Simulation summary

According to r²SCAN ΔSCF on HSE06 geometries, a Si atom (bonded to 1 H at 1.47 Å and 3 O at 1.61 to 1.64 Å; 3.6 Å into the amorphous SiO2 from the interface) in a stack of SiO$_{2}$-covered Si(001) (model #3) (remark: atoms' shifts narrowly missed their lab check; one small model of the interface; the frozen core made Si's shifts 12% too large in test molecules; includes this model's interface dipole) has a Si 2p core-level shift with respect to the mean binding energy in the silicon interior of 3.75 eV.

At the PBEsol ΔSCF on r²SCAN geometries level, Ge on Si's site next to interstitial Na in diamond cubic Si (space group Fd-3m) (charge +1, atom: Si with 3 Si at 2.35 to 2.43 Å, 1 Ge at 2.48 Å and 1 Na at 2.79 Å, 2.5 Å from the defect) (remark: such values missed their lab check; one k-point can split like atoms by about 0.3 eV; the frozen core may make Si's shifts 10 to 20% too large) shows a binding-energy shift of the Si 2p photoemission peak from its position in the defect-free material of 0.38 eV.

According to HSE06 ΔSCF, a Si atom (bonded to 4 O at 1.60 to 1.63 Å; 4.9 Å into the amorphous SiO2 from the interface at the Si face (0001) of 4H-SiC) in a stack of nitrided SiO$_{2}$/4H-SiC (polar faces) (remark: atoms' shifts narrowly missed their lab check; one small model of the interface; the frozen core made Si's shifts 12% too large in test molecules; includes this model's interface dipole) has an E$_{B}$ − ⟨E$_{B}$⟩ for Si 2p (average taken inside the 4H-SiC) of 2.58 eV.